Computed values

PBEsol on r²SCAN+rVV10 geometries predicts that magnesium substituting for gallium at the 180-degree domain wall on (101̄0) in wurtzite GaN (zigzag-type IDB*, defect charge state -1, defect coverage of one per 197 Å² of wall) (remark: not checked against measurements; uncorrected for its images' field, which can attract the wall) has a defect–domain-wall binding energy (positive = attractive) of 0.090 eV and an unsigned energy difference of the defect between the two domains of 0.001 eV.
HSE06 on r²SCAN+rVV10 geometries predicts that scandium replacing gallium paired with oxygen replacing nitrogen at the 180-degree domain wall on (213̄0) in wurtzite GaN (kinked IDB*, kink spacing 2½ cells, migrating by kink motion, charge state +1, defect at fractional coordinates (0.333, 0.667, 0) and (-0.333, 0.333, 0) of the nonpolar parent cell, one defect per 87 Å² of wall) (remark: not checked against measurements; uncorrected for its images' field, which can attract the wall) has a defect–domain-wall binding energy (positive = attractive) of 0.269 eV and an unsigned energy difference of the defect between the two domains of 0.000 eV.
HSE06 on r²SCAN+rVV10 geometries predicts that paired Al_Hf and V_O at the 180° DW on (100) in o-HfO₂ (Pca2_1) (tetragonal mode preserved across the wall, polar layers in registry, q = +1, defect pair at (0, 0, 0) and (0.25, -0.25, -0.25) in the nonpolar parent cell, 3-fold coordinated O site, one pair per 51 Å² of wall) (remark: not checked against measurements; the wall slides freely from some places; the fixed cell favours places midway through a step; the wall is held partway through a step, so it depends on the defects' spacing; uncorrected for its images' field, which can attract the wall) has a defect–domain-wall binding energy (positive = attractive) of 0.218 eV.
r²SCAN+rVV10 gives wz-AlN with V_N at the 180° DW on (213̄0) (IDB* structure, kink-kink separation 2.5 cells, kink-mediated wall motion using the existing kinks, defect charge state q = +3, areal density 1/(123 Å²) on the wall) (remark: not checked against measurements; uncorrected for its images' field, which can attract the wall) a defect–domain-wall binding energy (positive = attractive) of 0.521 eV and an unsigned energy difference of the defect between the two domains of 0.000 eV.